First-principles data

At the r2SCAN+rVV10 level, the 180° polarization domain wall on (31-40) in wurtzite-structure AlN (an IDB* with a kink every 3½ cells, whose step moves those kinks, at +4% biaxial strain across the polar axis) shows an Al mean bond length (domain interior) of 1.927 Å, an avg. Al bond length, DW region of 1.925 Å and an avg. Al bond length, DW migration TS of 1.930 Å.